DFT (r2SCAN) run on YPa3N4 (001) surface (P4/nmm, no. 129) finished: work function = 2.16 eV